The reaction Hf(NEtMe)4 → C12H31HfN4* + H* (by C-H scission; Hf(NEtMe)4 = tetrakis(ethylmethylamido)hafnium) at a full inhibitor layer of acetic acid (bound by AcOH → C2H3O2* + ½ H2; 7.6 per nm²), less one molecule per cell, on Ru(0001) (clean surface) (cell footprint 1.57 nm²) was studied in r2SCAN+rVV10, where its length of the reacting C–H bond in the transition-state structure equals 1.68 Å, its length of the reacting H–Ru bond in the transition-state structure equals 1.71 Å and its length of the reacting C–Ru bond in the transition-state structure equals 2.28 Å.